Simulation summary

Formula; Symmetry; Method; Result
Nd6Mg23C; Fm-3m, cubic; r2SCAN; "unscreened plasma energy of free electrons 1.92 eV; lowest plasmon 11.19 eV; plasmonic quality −ε1/ε2 at 633 nm 0.43; sunlight absorbed by an opaque piece 32 %; daylight through a 10 nm film 20 %; mean interband ε2 from 800 to 2500 nm 59"
Li4CrSbO6; C2, monoclinic; r²SCAN+U; "shear modulus 71.6 GPa; Young's modulus 176 GPa; Poisson ratio 0.23; density 4.50 g/cm³; hydrostatic bulk modulus 108 GPa; universal anisotropy index 1.2"
SrLa5In6; Immm; r2SCAN; "plasma frequency 3.03 eV; rms Fermi velocity 4.43 ×10⁵ m/s; resistivity times mean free path 27.0 ×10⁻¹⁶ Ω m²; lowest plasma frequency 2.91 eV; highest plasma frequency 3.12 eV; resistivity times mean free path along best axis 25.0 ×10⁻¹⁶ Ω m²"
C14H6CrO6S; P-1, triclinic; r²SCAN+rVV10; "mean Bader charge (Cr) 1.25 e; mean Bader charge (H) 0.10 e; mean Bader charge (C) 0.38 e; mean Bader charge (O) -1.20 e; mean Bader charge (S) 0.11 e"
Na2ZrTe2Se; C2/m, monoclinic; r²SCAN+rVV10; "electrons per atom (filled shells, Zr 4d) 2.6; electrons per atom (filled shells, Te 5s) 1.8; band centre from the valence band top (filled shells, Te 5s) -10.40 eV; electrons per atom (filled shells, Te 5p) 4.8; band centre from the valence band top (filled shells, Te 5p) -1.89 eV; electrons per atom (filled shells, Se 4p) 4.8"
HfZr2B6; P6/mmm, hexagonal; r2SCAN; "unscreened plasma energy of free electrons 4.60 eV; least unscreened plasma energy over polarisations 4.47 eV; lowest plasmon 21.13 eV; sunlight absorbed by an opaque piece 45 %; daylight through a 10 nm film 21 %; width of hyperbolic range 0.00 eV"
CsCeMo2O8; P-3m1, trigonal; r²SCAN+U; "electron density of states mass 2.4 m_e; effective density of conduction states at 300 K 9.2e+19 per cm³; distance to the next conduction band of its spin 0.00 eV; distance to the conduction bottom of the other spin 0.04 eV; hole density of states mass 25 m_e; effective density of valence states at 300 K 3.1e+21 per cm³"
UZrSe4; C2/m, monoclinic; r²SCAN+rVV10; "states at the Fermi level per eV per atom of its element (U 6d) 0.088; states at the Fermi level per eV per atom of its element (U 5f) 1.57; states at the Fermi level per eV per atom of its element (Zr 4d) 0.39; states at the Fermi level per eV per atom of its element (Se 4p) 0.045"
Eu2OI2; Ibam; r²SCAN+rVV10; states at the Fermi level 0.13 per eV per atom
RhTi3S6; R-3, rhombohedral; r2SCAN; "shear modulus 59.4 GPa; Young's modulus 145 GPa; Poisson ratio 0.22; density 4.22 g/cm³; hydrostatic bulk modulus 87.2 GPa; universal anisotropy index 0.04"
C6H16N2O6P2Pb; C2/c; r²SCAN+rVV10; "elastic constant (C44) 9.3 GPa; elastic constant (C55) 13.9 GPa; elastic constant (C66) 5.4 GPa; elastic constant (C15) -13.6 GPa; elastic constant (C25) -2.4 GPa; elastic constant (C35) -2.1 GPa"
Tl4MnPu3O12; Im-3m; r2SCAN; "site moments (Mn) 4.20 μB; site moments (Pu) 2.16 μB"